Computed values

Calculations on a 2D slab of monoclinic SnPtS4 (space group #10) (2-layer stack) with PBE+D3(BJ) yield a cleavage energy of 0.4 J/m².
With PBE+D3(BJ), we obtain for a 2D slab of rhombohedral In2SeS (space group #160) (1 ML) a cleavage energy of 0.3 J/m².